Computed values

Task: estimate the r2SCAN result for a (110)-oriented film of MnFe2Ge (around 8 angstroms thick, outermost iron swapped out for cobalt).
Answer: density of states within about 0.2 eV of the Fermi level 0.585 states/eV per atom, spin polarisation near the Fermi level -33.15 % and largest spin moment on one atom 3.669 μB

Task: estimate the N12 result for a neutral N vacancy (V_N) (next to 6 Ti) in HfTiInN [P-3m1, No. 164] (supercell size: 32 atoms).
Answer: density of states within about 0.4 eV of the Fermi level 0.561 states/eV per atom